DFT results

According to HSE06, InCdSrSbO$_6$ (R3) has a calculated direct band gap of 3.29 eV and a density ρ of 6.45 g/cm³.

According to HSE06, LiGa2Al4SnAs7 (R3m) has a calculated direct band gap of 1.95 eV.

According to PBEsol, NiMgPr$_2$O$_6$ (P2$_1$/c) (remark: 4f levels left out) has a calculated direct band gap of 1.28 eV.

At the r2SCAN level, BeNd$_2$RaO$_5$ (I4/mcm) (remark: 4f levels left out) shows a calculated direct band gap of 3.89 eV.

At the HSE06 level, β-Ga$_2$O$_3$ shows a calculated direct band gap of 4.20 eV and a calculated energy gap including spin-orbit interaction of 4.18 eV. When it is measured, the smallest direct gap is 4.9 eV (β, ARPES) and the band gap is 4.9 eV (direct).

According to HSE06, PtSe (P4$_2$/mmc) has a calculated direct band gap of 1.26 eV and a calculated energy gap including spin-orbit interaction of 1.07 eV.

At the HSEsol level, ZrSnO4 (Cmmm) shows a calculated direct band gap of 4.00 eV, a density ρ of 6.22 g/cm³ and a decomposition energy (negative if stable) of 48 meV/atom.

According to HSE06, Si2S3 (R-3) has a calculated direct band gap of 3.92 eV.